At the r2SCAN meta-GGA level, a Ga atom (with a share of the trapped electrons; neighbours O at 1.86, 1.86 and 1.94 Å; nearest metal Ga at 2.46 Å; 3.51 Å from the defect) at an O vacancy holding one H (charge -1; as H on metal; the missing O was bonded to 2 In and 2 Zn; nearest metals In at 2.0 Å, Zn at 2.0 Å, In at 2.5 Å, Zn at 2.8 Å and Ga at 3.6 Å) in amorphous InGaZnO4 (remark: not checked against measurements; a learned potential made the glass; it may ionize in a larger cell; metals trap two of the electrons, and in HSE06 such forms are almost never as stable as charge +1; without the cell's charged background, about 0.2 eV higher per unit of positive charge; with the core hole its sign may differ) shows an initial-state Ga 1s core-level shift (CLS) from the mean Ga binding energy in the defect-free film of -0.49 eV and a Ga 1s binding energy shift in the initial-state approximation, relative to the same atom without the defect of -0.31 eV.